corundum (alumina), interstitial H atom neighboring Zr at the Al position (H(i)–Zr(Al)), charge 0, atom: Al with 1 H at 1.79 Å and 6 O at 1.89 to 2.05 Å, 1.8 Å from the defect by DFT-r2SCAN -> Bader charge of Al (ground state) 2.51 e, change in the Bader charge of Al (from the perfect crystal) 0.00 e
clean AlN(10-10), surface Al atom (bonded to 3 N, and to Cl of the adsorbate; 0.1 Å above the adsorbate-free surface's top heavy atom) beside reacted SiCl4 (split into Cl3Si (on Al and N) and Cl (on Al)), coverage = 1.08/nm2 by r2SCAN on r2SCAN+rVV10 geometries (remark: other products may be lower) -> Bader charge of Al (ground state) 2.41 e, Bader charge of Al (with the core hole, counting its charge) 2.66 e